Simulation summary

1. H-terminated Si(100)-(2×1) (one H per dimer atom), recoil ejection of H from the surface, PKA: outermost H with 1 H–Si bond to the surface, direction: outward normal, cell: 1.18 nm², temperature: 0 K: r2SCAN+rVV10 on r2SCAN geometries (remark: the same calculation in r2SCAN missed its lab check on differences between elements' cohesive energies) frozen-geometry removal energy E_rem of neutral H 3.52 eV
2. (100)-oriented TiN with 22.4 × 10¹⁴ fluorine atoms/cm² added to its bare surface, recoil ejection of F from the surface, PKA: outermost F with 1 F–Ti bond to the surface, direction: outward normal, cell: 0.71 nm², temperature: 0 K: DFT-r2SCAN (remark: not checked against measurements) frozen-geometry removal energy E_rem of neutral F 5.32 eV
3. β-Si3N4(0001) with 6.0 Cl and 6.0 NH per nm², recoil ejection of NH from the surface, 1.50 nm² cell, 0 K, initial velocity along the outward normal given to the whole NH unit, which is anchored by 2 N-Si bonds and whose N sits 1.88 Å below the top atom: RPBE on r2SCAN geometries (remark: not checked against measurements) unrelaxed removal energy of neutral NH (all atoms fixed) 6.62 eV